Simulation summary

Calculations on triclinic Rb$_5$K$_5$Cd$_3$O$_8$ (space group P1) with r²SCAN yield a cell volume per atom of 21 Å³ per atom.